Simulation summary

Formula & Symmetry & System & Functional & Remark & Result \\
\hline
orthorhombic AsHg$_2$Li$_2$Sb$_3$Sn$_2$ & Fmm2, orthorhombic & - & SevenNet-l3i5 (machine-learned potential) & without LO-TO splitting & top zone-centre optical mode 222 cm-1 \\
tetragonal Co$_5$Fe$_2$Ni & P4/mmm, tetragonal & -1% uniaxial strain along [001] & DFT-PBEsol & - & mean transverse normal strain 0.354 % \\
Hf3Se5Te & - & sheet, +1.2% biaxial strain in its plane & DFT-PBE & - & ⟨d$_{NN}$⟩ 2.706 Å; geometric thickness (center to center of the outermost atoms) 3.417 Å; shortest Hf nearest-neighbour distance 2.674 Å; longest Hf bond length in the first coordination shell 2.920 Å \\
NbRu & P4/mmm & at 3 GPa & DFT-PBE & - & electronic density of states near the Fermi level (within about 0.2 eV) 1.145 states/eV per atom; Fermi velocity averaged over the Fermi surface 4.726 10⁵ m/s \\
monoclinic PtSi$_4$Ta$_2$W & Pm, monoclinic & - & PET-OMAD-S (machine-learned potential) & - & average volume per atom 14.8 Å³/atom \\
monoclinic AlGaInP$_3$ & Cm, monoclinic & - & PET-OMat-S+D3(BJ) (machine-learned potential) & - & softest optical mode frequency at q = 0 (negative if unstable) 51.51 cm-1 \\
trigonal CdSe$_3$Zn$_2$ & P3m1, trigonal & P3m1 order with 17% unlike pairs & MACE-MPA-0+D3(BJ) (machine-learned potential) & - & formation energy per atom -0.63 eV per atom \\
orthorhombic GeSi$_2$Sn & Pmm2, orthorhombic & -2.4% biaxial strain in the (001) plane, other dimensions held & DFT-PBE & - & strain energy 14.31 meV per atom; direction-averaged in-plane stress σ$_{ip}$ (positive for tension) -4.023 GPa \\